At the optB88-vdW on rev-vdW-DF2 geometries level, an ordered monolayer of the carboxylic acid C11H5F17O2 (R-COOH → RCOO* + ½ H2, R = 1H,1H,2H,2H-perfluorodecyl) on bare Al(111) (2.42 molecules per nm², 1 per cell) (remark: this kind of calculation missed its lab check; such changes were mostly too negative; noisy by about 0.05 eV; a thicker slab binds a little more weakly) shows a work function shift ΔΦ on coating of -0.68 eV.
At the r²SCAN+rVV10 on rev-vdW-DF2 geometries level, an ordered monolayer of the amine C6H7N (R-NH2 → RNH2*, R = phenyl) on uncoated RuO2(110) substrate (1-molecule cell, 2.55 molecules/nm²) (remark: this kind of calculation missed its lab check; r2SCAN+rVV10's magnetism here may be an artefact; such changes were mostly too negative; without spin, though the layer may be magnetic) shows a work function shift ΔΦ on coating of -1.39 eV.